When Al impurity in hexagonal MoC in P-6m2 (rich limits from the elemental reference phases or the onset of spontaneous vacancy formation, neglecting secondary compound phases) is calculated with optB86b-vdW on r2SCAN geometries (remark: the same calculation in r2SCAN missed its lab check; this route is in doubt), the equilibrium activation energy Q for diffusion via C vacancies in the Mo-rich limit, measured from its lowest-energy site is 5.62 eV and the Q (V_C mechanism, equilibrium, C-rich, from the most stable site) is 6.97 eV.
When an unsupported (110) film with a thickness of 0.7 nm, made of cubic Ta in Im-3m (3 atomic layers thick, top surface covered by an ordered nitrogen overlayer at 6.5 atoms nm⁻², T = 300 K, current ∥ [1-1-1]) is calculated with PBEsol + non-self-consistent spin-orbit coupling on rescaled r2SCAN geometries (remark: not checked against measurements), the ballistic Landauer conductance per width is 7.69 G₀/nm, the specific ballistic conductance G_b/A is 0.856 ×10¹⁵ S/m², the bulk-normalized ballistic conductance per area is 0.472, the conductivity normalised by its bulk value at the same constant τ is 0.270 and the ballistic conductance relative to the clean film along the same crystal direction is 0.610.
When an O atom (bonded to H and C; donating an H bond to N) of intact adsorbed acetic acid on bare AlN(10-10) (coverage 1.08 per nm²) is calculated with HSE06 ΔSCF on r2SCAN+rVV10 geometries (remark: its lab check passed, but had no case like this; at best metastable, as a reacted form is lower), the O 1s core-level binding energy (CLBE, from the surface's pre-adsorption vacuum level, aligned to one measured peak) is 536.25 eV.
We ran rev-vdW-DF2//r2SCAN+rVV10 on the reaction SiHCl3(g) → SiCl3* + H* (dissociative adsorption) at the two atoms of the upper terrace's last dimer (bare Si and bare Si) on otherwise H-covered Si(001)-2×1 with rebonded SB steps (4.73 nm² cell) (remark: not checked against measurements) and found that its adsorption energy before reaction (negative if bound) is -0.34 eV and its ΔE_rxn from the separated reactants to the product is -2.28 eV.
When α-PbO2-type TiO2 with 2 B for Ti and 1 O vacancy in 16 formula units (lowest arrangement found, stress-free) is calculated with PBEsol (remark: the same calculation in r2SCAN+rVV10 missed its lab check; these methods wrongly put other TiO2 phases below rutile; the α-PbO2-type cell's phonons weren't tested), the E_rel (rutile reference) is 12.9 meV per formula unit.
When Cd on Ga's site in ZnInGaO4 in R3m is calculated with HSE06 (remark: not checked against measurements), the zero-phonon transition energy for electron capture by the q = 0 defect is 2.20 eV, the Franck–Condon relaxation energy on electron trapping by the 0 charge state is 0.69 eV, the average phonon energy for electron capture in charge state 0 is 62 meV, the lower limit on the Huang–Rhys factor for electron capture by a center of charge 0 is 11.2, the classical NMP barrier (e⁻ capture, initial charge state 0) is 0.82 eV and the PL band maximum ħω_max for radiative capture of a CBM electron in charge state 0 is 1.51 eV.
We ran ωB97X-D3(BJ) on gaseous Al(tBu)3 (name: tris(tert-butyl)aluminium) and found that its net atomic charge of aluminum in the Hirshfeld scheme is 0.53 e and its Hirshfeld charge on each tert-butyl ligand is -0.18 e.
We ran LAK on r2SCAN geometries on an In atom (neighbours O at 2.04, 2.12, 2.20 and 2.27 Å; nearest metal Zn at 2.99 Å; 2.3 Å from the defect) with the most spin in its sphere at an O vacancy (charge +1; the missing O was bonded to 1 In and 2 Zn; nearest metals Zn at 2.0 Å, Zn at 2.3 Å, In at 2.3 Å, Ga at 3.3 Å and Ga at 3.5 Å) in amorphous 1:1:2 indium-gallium-zinc oxide (remark: not checked against measurements; a learned potential made the glass; it may ionize in a larger cell; the isotropic part lacks core polarization; this form is never the stable one in HSE06) and found that its A_iso(¹¹⁵In) is 2273 MHz, its weakest principal hyperfine coupling to the indium-115 nucleus is 2229 MHz, its A_mid(¹¹⁵In) (hyperfine principal value of intermediate magnitude) is 2232 MHz and its A_max(¹¹⁵In) (hyperfine principal value of largest magnitude) is 2358 MHz.
When a Si atom (bonded to 3 Si at 2.35 to 2.42 Å; 2.1 Å from the defect's centre; 4.9 Å into the Si from the interface) at a Si vacancy (charge -2; 4.8 Å into the Si from the interface) in a stack of SiO2 on Si(110) is calculated with PBEsol ΔSCF on HSE06 geometries (remark: atoms' shifts narrowly missed their lab check; one small model of the interface; the frozen core made Si's shifts 12% too large in test molecules), the Si 2p binding energy shift with respect to the average in the interior of defect-free silicon is -0.86 eV, the initial-state contribution to the Si 2p core-level shift relative to the mean line position inside the defect-free Si is -0.71 eV and the final-state shift ΔE_FS(Si 2p) from the mean line inside defect-free Si is -0.15 eV.
When gaseous MoCp(CO)⁺ (triplet, cation of: carbonyl(cyclopentadienyl)molybdenum) is calculated with PBE0-D3(BJ)//ωB97X-D3(BJ), the E_el(quintet) − E_el(triplet) is 0.35 eV.
We ran harmonic transition-state theory on optB88-vdW//rev-vdW-DF2 on CH3C(CH3)NH(ads) → CH3C(CH3)N(ads) + H(ads) on hexagonal MoSi2(10-11) (Si termination) (remark: the same calculation in rev-vdW-DF2 missed its lab check on barriers) and found that its log10(k_1/s⁻¹), forward step, T = 200 °C is 4.1, its log10(k_1/s⁻¹), forward step, T = 300 °C is 6.1, its log10(k_1/s⁻¹), forward step, T = 400 °C is 7.4, its log10 k_b (s⁻¹ per site, unit coverages) at 300 °C is 1.8 and its log₁₀ of the surface reaction probability per collision from the gas phase at 300 °C is 0.0.
When SiCl4 on p(2×1)-O/W(110), 0.5 ML O in threefold hollows (coverage 0.88 per nm², reacted: split into SiCl3 (on O) and Cl (on W), 1 Si-Cl bond opened) is calculated with vdW-DF2 (remark: not checked against measurements; other products may be lower), the reactive chemisorption energy, gas-phase reference (negative = exothermic) is -1.07 eV.